Simulation summary

compound  system  method  remark  binding energy Eb referenced to an isolated F atom, positive for a bound state, with the defect charge unchanged at -1 [eV]  binding energy (positive if bound) relative to a free F atom (Fermi level at the CBM of monoclinic HfO2) [eV]
O vacancy plus F close to the interface between monoclinic-phase HfO2(001) and amorphous SiO2  0.8 Å into the monoclinic HfO2 from interface 2  DFT (r2SCAN)  one site in one model; includes a wider rearrangement of the stack; not checked against measurements  6.63  6.63